Simulation summary

Formula & Symmetry & Case & Method & E_vac − EF [eV] \\
\hline
Heusler VNi2Al & - & (110)-oriented surface, 6.1 Å film & r2SCAN meta-GGA & 4.6 \\
Ta2NbRu2Cu & P4mm & (110) surface, 8.5 Å film & GGA-PBEsol & 4.5 \\
Y6AlTe2 & P-62m & (10-10) surface, 21.3 Å film & HSE06 hybrid DFT & 3.0 \\
monoclinic HfZrS2Te2 & #10 & atomically thin sheet, 3 layers & HISS+SOC & 5.2 \\
hexagonal Ca2Ag & #189 & (10-10)-oriented surface, 14.1 Å film & GGA-PBEsol & 2.8 \\
tetragonal AuAl & #129 & (001)-oriented surface, 21.0 Å film & GGA-PBEsol & 4.3 \\
tetragonal La2Ir2Pt2P3 & #119 & (100)-oriented surface, 4.1 Å film & HSE06 hybrid DFT & 4.1 \\
monoclinic Rb2WF4Cl2 & #12 & (010)-oriented surface, 12.3 Å film & GGA-PBEsol & 2.8 \\
rhombohedral PdAuIn & #166 & (11-20)-oriented surface, 4.4 Å film & r2SCAN meta-GGA & 4.5 \\
YPt2Ga & P63/mmc & (11-20) surface, 10.8 Å film & GGA-PBEsol & 4.0 \\
monoclinic La4AuBr5 & #12 & (010)-oriented surface, 8.1 Å film & r2SCAN meta-GGA & 2.9 \\
tetragonal Ti2NbSb & #123 & (110)-oriented surface, 7.3 Å film & GGA-PBEsol & 4.3 \\